First-principles data

[r2SCAN+rVV10] amorphous HfO2 with 6.7 OH per nm², band of the symmetric Hf-O stretch of O bonded to two Hf (one mode per cell) at the reacting site after the step O-H* + O-HfCl3* → (O)2HfCl2* + HCl (earlier: HfCl4 binds at O-H and loses Cl as HCl), 1.2 nm² cell (remark: one small patch, and a learned potential made the glass; the product may have lower forms): average length of the stretching bonds = 1.963 Å, Cartesian spring constant between the bonded atoms along the internuclear axis = 16.0 eV/Å², contrib. of named motion to band = 70 %
[r2SCAN+rVV10] clean (110) surface of InAs, surface As atom (bonded to 3 In, and to Si of the adsorbate; 0.3 Å below the adsorbate-free surface's top heavy atom) beside the adsorbed product of the step SiMe3(NMe2) → SiMe3* + NMe2*, adsorption density 0.64 nm⁻² (remark: the product may have lower forms): shortest As-In bond distance = 2.62 Å, largest bond length d(As–In) = 2.72 Å, As(surface)-Si(adsorbate) bond distance = 2.37 Å
[r2SCAN+rVV10] amorphous Al2O3 with 7.2 F per nm², ligand transfer F* + Zn(C2H5)2 → C2H5* + ZnF(C2H5), which hands C2H5 to a top Al atom (originally bonded to 2 O and 2 F), 1.11 nm² cell (remark: one patch of a glass that a learned potential made; the surface is metastable, as it has a lower form): zero-point correction to the activation barrier from the adsorbed state = 0.00 eV, ΔZPE‡ (separated reactants → TS) = 0.03 eV, ZPE correction to E_ads before reaction = 0.03 eV, ΔZPE of reaction (separated reactants → separated products) = 0.01 eV
[ωB97M-V/SMD//B3LYP-D4] the aqueous cleavage of the Mo-N bond of MoO2(OH)-NHMoO2OH (a cluster model of the oxidised surface of a nitride of Mo) by water, 3 further explicit waters, in pure water, hydrolysis (remark: this method missed its lab check; the metal has fewer neighbors than in many solids, so may react far more easily than its film; the metal may hold too few waters; ωB97M-V's barriers on metals are below measured ones; forms with a further bridge, which can be much lower, were left out): Gibbs energy of activation at 25 °C taken as the largest increase from the reactants or any preceding minimum = 23.7 kJ mol⁻¹, lg(k/s⁻¹) per bond from Eyring theory in pure H2O at 25 °C = 8.6
[rev-vdW-DF2] adsorbed SiH3Cl on the Si-terminated tetragonal-phase WSi2(112) slab with a preadsorbed CH3 coverage of 4.8 nm⁻², supercell area of 1.24 nm²: net Bader charge of the adsorbate = -0.01 e, work function change upon adsorption, ΔΦ = 0.18 eV, highest adsorbate normal-mode frequency (harmonic approximation) = 2195 1/cm
[r2SCAN] BN(100) slab in F-43m, no. 216, N site 0.50 Å under the highest surface atom, stepped slab, 18.0 Å thick, 5.11 × 5.11 Å² cell (remark: may depend on the slab's thickness): Bader charge = -2.22 e, closest N-B contact = 1.416 Å
[a collision-limit estimate on CCSD(T)//PBE0-D3(BJ)] the gas-phase reaction VBr4 → VBr3 + Br (remark: not checked against measurements; the program warned about an electronic state): log10 of the upper limit to the high-pressure-limit rate constant (s⁻¹) at 200 °C = -9.6, log10 of the upper limit to the high-pressure-limit rate constant (s⁻¹) at 300 °C = -4.9, log10 of the upper limit to the high-pressure-limit rate constant (s⁻¹) at 400 °C = -1.6
[r2SCAN] In-Ga-Zn oxide (amorphous, 10:1:1 metal atomic ratio), In atom (bonded to 4 O; to 5 O without the defect; 2.24 Å from the defect) at an O vacancy (charge 0; the missing O was bonded to 4 In; nearest metals In at 1.4 Å, In at 2.1 Å, In at 2.2 Å, In at 2.5 Å and In at 3.8 Å) (remark: not checked against measurements; a learned potential made the glass; it may ionize in a larger cell; with the core hole its sign may differ): initial-state In 1s core-level binding energy shift relative to the In average in the defect-free film = 0.18 eV, initial-state ΔBE(In 1s) vs. the same atom without the defect = 0.20 eV
[r2SCAN] amorphous Ga-Zn oxide (Ga:Zn = 1:2), O atom (bonded to 2 Ga and 2 Zn; 3.62 Å from the defect) at interstitial H (charge +1; as a hydroxyl; nearest metals Zn at 2.3 Å, Zn at 2.5 Å, Ga at 2.6 Å, Zn at 2.8 Å and Ga at 2.9 Å) (remark: such values missed their lab check; a learned potential made the glass; includes a lasting rearrangement of the glass): ¹⁷O NMR quadrupolar coupling parameter C_Q = 2.71 MHz, quadrupolar asymmetry parameter ηQ = 0.61
[binary-encounter-Bethe (BEB) theory on G0W0 levels//ωB97X-D3(BJ)] gaseous InMe(NH3), name: ammine(methyl)indium (remark: this method missed its lab check): maximum total ionisation cross section by electron impact = 12.2 Å²
[r2SCAN+rVV10] bare GaP (110) surface, reaction InCH3(g) → InCH3* (adsorption of a growth species), cell area 1.25 nm² (remark: charges from the smooth valence density): Bader charge of the adsorbed In atom = 0.74 e, Bader charge of the adsorbed C atom = -0.38 e
[r2SCAN+rVV10] short-circuited Mo(110)/HfO2(001)/Mo(110) capacitor with a polar Pca2_1 film, 8 cation planes thick, bcc Mo strained to fit the film, abrupt single-domain model, polarization counted from cubic fluorite, with 1 O added for each outermost cation at its top interface (remark: not checked against measurements; such voltages were far off in lab checks, mostly with the wrong sign): top-minus-bottom electron barrier asymmetry at D = 0, expressed as a voltage = 0.03 V
[transition-state theory on HSE06-D3(BJ)//r2SCAN+rVV10] H/Si(110) surface, H-covered everywhere but the reaction site, reaction SiH4(g) → SiH3* + H* (dissociative adsorption) at two top atoms that face each other across a trough (bare Si and bare Si), 1.25 nm² supercell (remark: r2SCAN+rVV10 missed its lab check on barriers; a barrierless path may exist): log10 r (r in s⁻¹ per free site), from the gas phase at 1 Torr and 400 °C = 4.7, log10 r (r in s⁻¹ per free site), from the gas phase at 1 Torr and 600 °C = 4.5, log10 r (r in s⁻¹ per free site), from the gas phase at 1 Torr and 800 °C = 4.5, log10 r (r in s⁻¹ per free site), from the gas phase at 1 Torr and 1000 °C = 4.5, log₁₀ of the first-order rate constant for reaction from the adsorbed state, in s⁻¹, at 400 °C = 11.0, log₁₀ of the first-order rate constant for reaction from the adsorbed state, in s⁻¹, at 600 °C = 11.1
[r2SCAN with semicore states] amorphous Ga2O3 (a-Ga2O3), Ga atom (bonded to 4 O at 1.80 to 1.86 Å), melt-quench model no. 5, without defects (remark: such values missed their lab check; a learned potential made the glass): nuclear quadrupole coupling constant C_Q of ⁷¹Ga = 13.7 MHz
[HSE06] Zn on Si's site near the interface of amorphous SiO2 on amorphous InGaZnO4 (model 2), 1.6 Å into the amorphous SiO2 from interface 2, at a site bonded to 4 O (remark: one site in one model; this method missed its lab check): isotropic part of the 17O hyperfine tensor at the atom with the largest spin, charge state +1 = -49.6 MHz
[optB88-vdW on rev-vdW-DF2 geometries] diamond(111) with complete H termination of the top C atoms, one H each, ordered monolayer of the alkene C20H40 (C-H* + R-CH=CH2 → C-CH2CH2R*, R = octadecyl), areal density 4.56 nm⁻², 1-molecule supercell (remark: this kind of calculation missed its lab check; such changes were mostly too negative): vacuum level shift ΔE_vac on coating, excluding band bending = -0.42 eV
[DD-PBE0] O at an interstitial site in amorphous In-Ga-Zn oxide (In:Ga:Zn = 3:2:1 at. ratio), at a site where it rests at charge 0 as a peroxide ion, with O bonded to Ga at 1.89 Å, Ga at 2.06 Å, and O bonded to Ga at 2.08 Å, In at 2.15 Å, In at 2.34 Å (remark: a learned potential made the glass; not checked against measurements, and a related check on crystals missed; a single hole may be bound too weakly; one site in one model): (−2/−1) charge transition level below the CBM = 1.70 eV, (−2/−1) charge transition level above the VBM = 1.70 eV
[rev-vdW-DF2] H on CoSi2(111), Si-terminated and precovered with 8.1 H adatoms/nm², supercell area of 1.49 nm² (remark: the layer has a lower arrangement that the search missed): net Bader charge of the adsorbate = -0.42 e, work function change upon adsorption, ΔΦ = 0.20 eV, highest adsorbate normal-mode frequency (harmonic approximation) = 1496 1/cm
[DD-RSH-CAM] zinc-blende ZnS, boron interstitial (remark: a lower state may be missing; this method missed its lab check): (+1/+3) charge transition level above the VBM = 1.85 eV, (+1/+3) charge transition level below the CBM = 2.24 eV, (0/+1) charge transition level above the VBM = 2.72 eV, (0/+1) charge transition level below the CBM = 1.38 eV, (−1/0) charge transition level above the VBM = 3.37 eV, (−1/0) charge transition level below the CBM = 0.73 eV
[r2SCAN+rVV10] short-circuited Re(0001)/ZrO2(111)/Re(0001) capacitor with a polar Pca2_1 film, 6 cation planes thick, hcp Re strained to fit the film, abrupt single-domain model, polarization counted from cubic fluorite, planes counted from the interface that the polarization points away from (remark: not checked against measurements): g(EF) for cation layer 1 = 0.046 per eV per cation, g(EF) for cation layer 2 = 0.0025 per eV per cation, g(EF) for cation layer 3 = 0.00016 per eV per cation, g(EF) for cation layer 4 = 0.00033 per eV per cation, g(EF) for cation layer 5 = 0.0069 per eV per cation, g(EF) for cation layer 6 = 0.10 per eV per cation
[LAK on r2SCAN geometries] amorphous Ga-Zn-O with Ga:Zn = 1:1, O atom (bonded to 1 Ga and 3 Zn; 2.85 Å from the defect) at an O vacancy with one H 3.9 Å away (charge -1; as H on metal; the missing O was bonded to 3 Ga; the metals nearest to the vacant site are Ga at 1.3 Å, Ga at 1.5 Å, Zn at 1.8 Å, Zn at 3.2 Å and Zn at 3.3 Å) (remark: such values missed their lab check; a learned potential made the glass; metals trap two of the electrons): ¹⁷O NMR quadrupolar coupling parameter C_Q = 2.69 MHz
[rev-vdW-DF2] bare (10-10) surface of GaN, ordered monolayer of the phosphonic acid C10H6F17O3P (R-PO(OH)2 → RPO3H* + H*, R = 1H,1H,2H,2H-perfluorodecyl, H* on a surface anion) (remark: this kind of calculation missed its lab check; at one density or more, protons moved, so the layer isn't quite the equation's product): optimal packing density among 2.03, 2.43 and 3.04 (lowest energy per molecule) = 3.04 molecules/nm²
[r2SCAN] Zn2SnO4 (P4122) doped to 1.5×10²¹ cm⁻³ with Mo on the Zn sublattice (6.25% of sites), neutral dopant in a periodic supercell, site coordinated by 6 O, undoped r2SCAN lattice parameters, without SOC (remark: not checked against measurements): projection of the CBM state onto Mo = 4.8 %, conduction-band-edge spin splitting ΔEc (minority − majority) = 0.008 eV
[r2SCAN with semicore states] In-Ga-Zn oxide (amorphous, 2:3:1 metal atomic ratio), In atom (bonded to 6 O at 2.08 to 2.55 Å), melt-quench model no. 3, without defects (remark: such values missed their lab check, which had only other elements; a learned potential made the glass): ¹¹⁵In nuclear quadrupole coupling constant (C_Q) = 136 MHz
[r2SCAN+rVV10] α-cristobalite SiO2(101) with 4.9 single silanols per nm², C atom (in C10H28GeO2SbSi2; bonded to 3 H and Si; one of 6 alike) of the adsorbed product of the step O-Ge(OEt)3* + Sb(SiMe3)3 → O-Ge(OEt)2(Sb(SiMe3)2)* + SiMe3(OEt) (earlier: Ge(OEt)4 binds at O-H and loses OEt as EtOH), coverage 0.61 per nm² (remark: the product may have lower forms): shortest C-H bond distance = 1.09 Å, largest bond length d(C–H) = 1.10 Å, C–Si bond length = 1.86 Å, height z (z = 0 at the top heavy atom of the adsorbate-free surface) = 2.4 Å
[r2SCAN+rVV10 on rev-vdW-DF2 geometries] clean Ir(111), ordered monolayer of the phosphonic acid C6H6F9O3P (R-PO(OH)2 → RPO3H* + ½ H2, R = 1H,1H,2H,2H-perfluorohexyl), areal density 2.24 nm⁻², 1-molecule supercell (remark: not checked against measurements): work function of the bare surface = 5.64 eV
[ωB97M-V/C-PCM//B3LYP-D4] aqueous cleavage of the Si-Ge bond of SiH2-Ge on an edge of a ten-atom cage cut from silicon and capped with H, as on a (100) face, with Si elsewhere (a cluster model of SiGe) by HF2⁻, 3 extra explicit H2O, [etchant] = 1 M, associative pathway (remark: this method missed its lab check; no saddle was found, so a constrained structure stands in for it): ΔG of TS2 vs. separated reactants (Si–Ge cleavage, 25 °C) = 71.0 kJ mol⁻¹
[harmonic transition-state theory on RPBE//rev-vdW-DF2] reaction Ni(CH2CHCH2)(Cp)* → Ni(Cp)* + CH2CHCH2* on Si-terminated NiSi2(111) precovered with 5.2 H per nm², supercell area of 1.15 nm² (remark: the layer rearranges into a higher form than its reference, and a lower one may exist; DFT didn't follow the whole path; may be too fast, as any rise to the separated fragments isn't counted): log₁₀ of the forward rate constant kf (s⁻¹) at 200 °C = 8.9, log₁₀ of the forward rate constant kf (s⁻¹) at 300 °C = 9.8, log₁₀ of the forward rate constant kf (s⁻¹) at 400 °C = 10.5, log₁₀ of the reaction probability per gas-surface collision at 300 °C, without blocking by the layer = -7.6
[rev-vdW-DF2] the reaction SiI3CH3* → SiI2CH3* + I* on Si/Ti-terminated Ti5Si3(0001) (remark: this method missed its lab check; the program warned about an electronic state; it probably has a faster way to split; DFT didn't follow the whole path): transition-state energy relative to the adsorbed reactant = 0.19 eV, energy of the activated complex relative to the reactant in the gas phase = -1.62 eV
[PBEsol + non-self-consistent spin-orbit coupling on rescaled r2SCAN geometries] RhSi in Pnma, no. 62, freestanding 1.28 nm (001) film, [010] transport at 300 K, 16 atomic layers, two Si-terminated surfaces with an as-cut outer Si–Rh interlayer distance of 0.93 Å (remark: not checked against measurements): width-normalized ballistic conductance = 8.38 G₀/nm, Sharvin conductance per unit area = 0.511 ×10¹⁵ S/m², (G_bal/A)/(G_bal/A)_bulk = 1.36, conductivity relative to bulk at the same constant relaxation time = 1.24
[rev-vdW-DF2] CHOH adsorbed on tetragonal MoSi2(110) with mixed Mo/Si termination: net Bader charge of the adsorbate = -1.30 e, work function change upon adsorption at one adsorbate per 1.25 nm² = -0.30 eV, highest adsorbate normal-mode frequency (harmonic approximation) = 3549 1/cm
[HSE06 (relaxed in HSE06)] H at an interstitial site in amorphous In-Hf-Zn oxide (In:Hf:Zn = 3:1:2 at. ratio), model 5 (145 atoms/cell), Fermi level at EC, reservoir ½H2 (remark: a learned potential made the glass; not checked against measurements; includes a lasting rearrangement of the glass): defect formation energy at the lowest-energy site (q = -1, OH beside two trapped electrons) = -0.36 eV